Calculated properties

formula & symmetry & system & functional & remark & result \\
\hline
CdMgLi₂N₂ & R3m, No. 160 & - & PET-OMat-S (machine-learned potential) & - & average volume per atom 11.7 Å^3/atom \\
Co₂Nb₅Ta & I4/mmm, No. 139 & - & DFT-PBEsol & - & crystallographic density Dx 10.08 g/cm³; avg. NN distance rNN 2.708 angstrom; lattice constant a 4.521 angstrom; lattice constant c 12.30 angstrom; average nearest-neighbor distance at the 8-coordinate Co site 2.687 angstrom \\
PtCu₄Hf & F-43m, No. 216 & - & DFT-r2SCAN & - & calculated energy band gap 0.00 eV \\
Tl₂ICl & Amm2, No. 38 & under biaxial strain of -0.5% in the (001) plane & DFT (LDA) & - & min. optical phonon freq. at Γ (imag. as negative) 21.51 cm^-1 \\
Ru₂Ti & P-6m2, No. 187 & cell parameters taken from MoRu₂ & DFT-r2SCAN & - & bulk resistivity × MFP, c direction 11.47 10⁻¹⁶ Ω m² \\
In₂Ni₃PdZr₂ & P-4m2, No. 115 & - & SCAN+rVV10 & doubtful: it includes the strain energy of another functional's geometry & formation energy from the elements -0.54 eV/atom \\
RaMgAsH & P3m1 & - & PET-MAD-S 1.6 (machine-learned potential) & - & min. optical phonon freq. at Γ (imag. as negative) 79.72 cm^-1 \\
Ga₂PbTe₄ & Cccm, No. 66 & - & DFT-r2SCAN & - & formation energy from the elements -0.42 eV/atom \\